Calculations on Mn2RuGa (P4/mmm) (at 2 GPa) with TM yield a near-Fermi-level density of states (DOS, window half-width ≈ 0.4 eV) of 0.626 states/eV per atom and a highest spin moment of any atom of 3.169 Bohr magnetons. Calculations on hexagonal Mo1 S2 Se2 W1 (P-6m2) with r2SCAN+D3(BJ) yield a mean atomic volume of 19.1 Å³/atom. Calculations on trigonal Cd2 Hg1 Mg3 Se6 (P3m1) (at a pressure of 2 GPa) with TASK yield a conduction-band effective mass of 0.22 m_e. As measured, ZnWO4 (wolframite, P2/c) has a density of 7.872 g/cm³ (298 K, X-ray diffraction). With DFT (r2SCAN), we obtain for triclinic zinc tungstate (ZnWO4) (P-1) a calculated density of 7.859 g cm⁻³, a mean distance to the closest neighbouring atom of 1.878 angstrom, a lattice parameter a of 4.680 angstrom, a b lattice parameter of 4.935 angstrom, a c of 5.731 angstrom and a ⟨d⟩ from the Zn site to its 4 NNs of 2.054 angstrom. With DFT (r2SCAN), we obtain for RbKLiAs (P21/m) a mean atomic volume of 31.9 Å³/atom. With HSE06+D3(BJ), we obtain for trigonal Hf1 Se2 Sn1 Te2 (P3m1) (at a pressure of 6 GPa) a calculated VBM–CBM gap of 0.00 eV. With rigid-ion Morse (force field), we obtain for rhombohedral Al1 Cr2 O6 Sc1 (R3) (+1.6% axial strain in the [0001] direction) a mean atomic volume of 10.0 Å³/atom. With DFT (PBEsol), we obtain for rhombohedral Ba2 Ge6 Mg1 N6 O6 (R-3) a mean atomic volume of 14.7 Å³/atom. Calculations on tetragonal Nb2 Ru3 Ti2 W1 (I4mm) with r2SCAN+rVV10 (remark: doubtful: it includes the strain energy of another functional's geometry) yield a total energy with respect to the P4mm configuration with 17% unlike-atom pairs of -19.62 meV per atom. Calculations on tetragonal Mn4 Ti5 W1 (P4/mmm) (at a pressure of 4 GPa) with MACE-MPA-0 (machine-learned potential) yield a c44 of 44.16 GPa, a Poisson's ratio (Hill) of 0.371, a vL (polycrystal) of 5.735 km/s, a vt (polycrystal) of 2.600 km/s and a Debye temperature derived from elastic moduli of 366.5 K. Calculations on IrAg2Cu2Al5 (Cm) with DFT (r2SCAN) yield a mean atomic volume of 15.5 Å³/atom. Calculations on hexagonal Ba1 Sn5 (P6/mmm) with MACE-MPA-0 (machine-learned potential) yield a mean atomic volume of 30.3 Å³/atom.